Relaxed structures from a DFT study of the reaction Ti(CH3)Cl3* → Ti(CH3)Cl2* + Cl* on Al-terminated Al3Ti(110) precovered with 7.1 CH3 per nm²

They can include metastable forms and reference structures, such as a clean host or a free molecule. Learned potentials proposed many of the starting structures, and made any amorphous part.

A slab (Al66C10H30Ti18), relaxed in rev-vdW-DF2 with the first 48 atoms held:
124
Lattice="10.842 0 0 -2.7105 12.9145 0 0 0 27.5" pbc="T T F"
Al 1.355 2.152 6
Al 4.066 2.152 6
Al 6.776 2.152 6
Al 9.487 2.152 6
Al -1.355 6.457 6
Al 1.355 6.457 6
Al 4.066 6.457 6
Al 6.776 6.457 6
Al -1.355 10.762 6
Al 1.355 10.762 6
Al 4.066 10.762 6
Al 6.776 10.762 6
Al 0 0 7.355
Ti 2.711 0 7.355
Al 5.421 0 7.355
Ti 8.132 0 7.355
Ti 0 4.305 7.355
Al 2.71 4.305 7.355
Ti 5.421 4.305 7.355
Al 8.132 4.305 7.355
Al 0 8.61 7.355
Ti 2.711 8.61 7.355
Al 5.421 8.61 7.355
Ti 8.131 8.61 7.355
Al 1.355 2.152 8.71
Al 4.066 2.152 8.71
Al 6.776 2.152 8.71
Al 9.487 2.152 8.71
Al -1.355 6.457 8.71
Al 1.355 6.457 8.71
Al 4.066 6.457 8.71
Al 6.776 6.457 8.71
Al -1.355 10.762 8.71
Al 1.355 10.762 8.71
Al 4.066 10.762 8.71
Al 6.776 10.762 8.71
Ti 0 0 10.066
Al 2.711 0 10.066
Ti 5.421 0 10.066
Al 8.132 0 10.066
Al 0 4.305 10.066
Ti 2.71 4.305 10.066
Al 5.421 4.305 10.066
Ti 8.132 4.305 10.066
Ti 0 8.61 10.066
Al 2.711 8.61 10.066
Ti 5.421 8.61 10.066
Al 8.131 8.61 10.066
Al 1.329 2.172 11.326
Al 6.783 6.459 11.273
Al -1.366 10.764 11.273
Al 9.495 2.122 11.434
Al 1.356 6.442 11.434
Al 9.486 6.432 11.443
Al 4.081 6.48 11.439
Al 4.054 10.793 11.448
Al 6.77 10.761 11.442
Al 4.055 2.155 11.457
Al 6.792 2.157 11.465
Al 1.334 10.757 11.458
Ti 5.411 4.353 12.706
Ti 2.706 8.618 12.734
Ti 8.137 8.578 12.68
Ti -0.038 12.908 12.727
Ti 8.148 0.001 12.848
Ti -0.001 4.3 12.786
Al 8.132 4.277 12.903
Al 0.003 8.516 12.943
Al 5.409 8.674 12.901
Al 8.133 12.862 12.86
Al 5.398 0.013 13.047
Al 2.727 4.371 12.969
Al 6.771 6.458 13.835
Al -1.342 10.736 13.83
Al 1.355 2.112 13.889
Al 9.484 2.131 14.075
Al 6.663 2.353 14.223
Al 6.848 10.623 14.216
Al 3.974 2.14 14.3
Al 1.378 6.518 14.255
Al 9.417 6.475 14.251
Al 4.121 6.552 14.262
Al 1.3 10.654 14.277
Al 4.036 10.717 14.265
H 0.129 4.324 15.084
H 5.619 12.804 15.211
C 0.169 3.226 15.295
C 9.01 0.734 15.463
H 9.957 0.285 15.802
H 1.085 3.1 15.908
H 10.197 3.024 16.017
C 6.859 2.982 16.135
C 9.002 6.466 16.231
C 4.68 6.799 16.193
C 7.181 10.207 16.168
C 0.735 10.506 16.216
H 8.523 1.24 16.308
C 3.727 2.056 16.307
H 7.841 3.447 16.321
H 6.1 3.766 16.291
C 1.483 6.313 16.265
H 5.69 7.235 16.28
H 8.089 9.594 16.279
H -0.278 10.082 16.329
C 3.959 10.995 16.268
H 7.93 6.606 16.447
H 2.312 5.647 16.547
H 3.148 11.696 16.517
H 2.774 1.571 16.578
H 6.339 9.621 16.569
H 9.307 5.523 16.712
H 4.689 5.837 16.729
H 0.564 5.907 16.703
H -1.3 7.293 16.721
H 1.671 7.297 16.723
H 3.99 7.482 16.711
H 4.894 11.404 16.674
H 0.733 11.5 16.691
H 4.53 1.454 16.759
H 3.755 3.056 16.768
H 1.425 9.853 16.773
H 3.754 10.041 16.778
H 7.3 11.109 16.789
H 6.693 2.197 16.889
